First-principles data

Crystal, Method, Remark, Result
"tin (100) (I4₁/amd)/zirconium monotelluride (101̄0) (P6̄m2) interface, fit 4", r²SCAN+rVV10, -, work of separation 0.547 J m⁻²; minimum interfacial distance 3.20 Å; V_CPD -0.588 eV
"P-3m1 HfSe2(0001) on R-3m YOF(0001), fit 2", r²SCAN+rVV10, -, work of separation 0.245 J m⁻²; minimum interfacial distance 2.91 Å; interface dipole potential -0.0396 eV
"indium (110) (I4/mmm)/zirconium digermanide (001) (Cmcm) interface, fit 3", r²SCAN+rVV10, -, work of separation 1.44 J m⁻²; minimum interfacial distance 2.74 Å; V_CPD -0.115 eV
"silver (111) (Fm3̄m)/TmAu (110) (Pm3̄m) interface, fit 3", r²SCAN+rVV10, -, work of separation 2.18 J m⁻²; minimum interfacial distance 2.76 Å; V_CPD 0.895 eV
tungsten trioxide (001) (P4/nmm)/silicon (100) (Fd3̄m) interface, r²SCAN+rVV10, -, work of separation 2.52 J m⁻²; minimum interfacial distance 1.68 Å; interface dipole potential 1.25 eV
"Fm-3m PtIn2(111) on Fm-3m Rb2O(111), fit 3", r²SCAN+rVV10, this method failed a lab check: work of separation, work of separation 0.428 J m⁻²
"tin (100) (I4₁/amd)/iron (100) (Im3̄m) interface, fit 4", r²SCAN+rVV10, -, work of separation 2.51 J m⁻²; minimum interfacial distance 2.60 Å; V_CPD 0.342 eV
barium telluride (100) (Fm3̄m)/CsCuO (100) (Cmcm) interface, r²SCAN+rVV10, -, work of separation 0.516 J m⁻²; minimum interfacial distance 2.42 Å; interface dipole potential 0.955 eV
dinickel boride (211) (I4/mcm)/copper (100) (Fm3̄m) interface, r²SCAN+rVV10, -, work of separation 3.59 J m⁻²; minimum interfacial distance 2.04 Å; V_CPD 0.651 eV
Pm-3m NbRh3(100) on Fm-3m BaTe(100), r²SCAN+rVV10, this method failed a lab check: work of separation, work of separation 1.58 J m⁻²
Na₂PtO₂ (001) (Immm)/yttrium chromite (001) (Pnma) interface, r²SCAN+rVV10, -, work of separation 1.14 J m⁻²; minimum interfacial distance 2.24 Å; interface dipole potential -2.34 eV
potassium triselenide (110) (Cmc2₁)/bismuth vanadate (110) (C2/c) interface, r²SCAN+rVV10, -, work of separation 0.444 J m⁻²; minimum interfacial distance 2.62 Å; interface dipole potential -0.435 eV
titanium trisulfide (001) (P2₁/m)/neodymium diselenide (100) (P2₁/c) interface, r²SCAN+rVV10, -, work of separation 0.298 J m⁻²; minimum interfacial distance 3.36 Å; interface dipole potential -0.113 eV
"indium (001) (I4/mmm)/palladium monotelluride (101̄1) (P6₃/mmc) interface, fit 4", r²SCAN+rVV10, -, work of separation 1.57 J m⁻²; minimum interfacial distance 2.64 Å; V_CPD -0.866 eV
copper monotelluride (001) (Pmmn)/gallium phosphide (110) (F4̄3m) interface, r²SCAN+rVV10, this method failed a lab check: work of separation, work of separation 0.292 J m⁻²
silver (111) (Fm3̄m)/tin niobate (100) (C2/c) interface, r²SCAN+rVV10, this method failed a lab check: work of separation, work of separation 0.555 J m⁻²
"sodium (111) (Im3̄m)/YCu₅ (101̄0) (P6/mmm) interface, fit 4", r²SCAN+rVV10, -, work of separation 1.36 J m⁻²; minimum interfacial distance 2.71 Å; V_CPD -1.70 eV
Al-ended Nb₂AlC (0001) (211 MAX structure)–potassium (110) interface, r²SCAN+rVV10, -, work of separation 0.800 J m⁻²; work of adhesion (lesser of the work of separation and twice the metal surface energy) 0.265 J m⁻²; contact angle θ 0 °; equilibrium interface separation deq 3.05 Å
KNdS₂ (101̄1) (R3̄m)/tin dioxide (100) (P4₂/mnm) interface, r²SCAN+rVV10, -, work of separation 0.769 J m⁻²; minimum interfacial distance 2.42 Å; interface dipole potential -2.11 eV
copper zinc silicon sulfide (010) (Pmn2₁)/germanium telluride (111) (Fm3̄m) interface, r²SCAN+rVV10, -, work of separation 0.367 J m⁻²; minimum interfacial distance 2.42 Å; interface dipole potential 0.0464 eV
copper (110) (Fm3̄m)/copper aluminum disulfide (110) (I4̄2d) interface, r²SCAN+rVV10, this method failed a lab check: work of separation, work of separation 1.66 J m⁻²
dinickel silicide (100) (Pnma)/tungsten (100) (Im3̄m) interface, r²SCAN+rVV10, -, work of separation 5.52 J m⁻²; minimum interfacial distance 2.42 Å; V_CPD 0.319 eV
barium tungstate (101) (scheelite structure)–silver (111) interface, r²SCAN+rVV10, this method failed a lab check: a work of adhesion's change between two substrates, work of separation 0.430 J m⁻²; work of adhesion (lesser of the work of separation and twice the metal surface energy) 0.430 J m⁻²; contact angle θ 131 °
I4/mmm TaNi2(001) on I-42d AgGaS2(110), r²SCAN+rVV10, this method failed a lab check: work of separation, work of separation 2.63 J m⁻²